crystal	symmetry	functional	remark	V/N [Å³ per atom]
calcium tin sulfide CaSnS$_{2}$	P4/mmm	vdW-DF3-opt2	doubtful: the k-mesh, or the interpolation on it, may be too coarse	23.5